Calculated properties

formula; symmetry; method; remark; enthalpy of mixing ΔH_mix from the I41/amd end members Ti2N and Ti2C [meV/atom]
Ti8C3N; C222, #21; PBE; doubtful: it includes the strain energy of another functional's geometry; -6.015